We ran PBEsol+D3(BJ) on KHClI (space group Pm, monoclinic) and found that its electron effective mass is 0.39 m₀.

When AuLa2LiO2Te2 (space group P-4m2, tetragonal) (under biaxial strain of +1.5% in the (001) plane) is calculated with r2SCAN+D3(BJ) (remark: without LO-TO splitting), the highest-frequency Γ mode without LO–TO splitting is 402 cm^-1.

We ran DFT-PBEsol on HfTiC (hafnium titanium carbide) (space group Fmmm, orthorhombic) (using the HfMoC cell parameters) and found that its electrical resistivity at 300 K is 44.9 μΩ-cm.

We ran PET-OMat-S+D3(BJ) (machine-learned potential) on mercurous fluoride (space group I4/mmm, tetragonal) and found that its lowest q = 0 optical phonon frequency ν_opt (minus sign if imaginary) is 40.05 cm^-1.

We ran HSE12s on germanium disulfide (space group Fdd2, orthorhombic) (+1.6% uniaxial deformation along [010], cell otherwise fixed) and found that its calculated Eg^dir is 3.749 eV, its energy difference ΔE with respect to the unstrained lattice is 1.293 meV atom⁻¹ and its applied uniaxial stress (σ > 0 for tension) is 0.904 GPa.

When ScPd2Cu intermetallic (space group I4/mmm, tetragonal) is calculated with DFT-r2SCAN, the c-axis resistivity scaling figure of merit (ρ0λ) is 9.600 10⁻¹⁶ Ω m².

We ran mBEEF on Hf3SnO8 (hafnium tin oxide) (space group I-42m, tetragonal) (biaxially strained by +3.6% in the (001) plane, cell otherwise fixed) and found that its calculated Eg^dir is 3.617 eV.

We ran DFT-r2SCAN on HfNb3C4 (hafnium niobium carbide) (space group Pm-3m, cubic) and found that its electrical resistivity at 300 K is 26.2 μΩ-cm.